Computed values

InAg₂BS₄ in I4̄, #82, p-type carriers by r2SCAN+SOC => max. power factor/τ (Seebeck magnitude ≥ 100 μV/K, T = 300 K) 16 ×10¹⁰ W/(m K² s)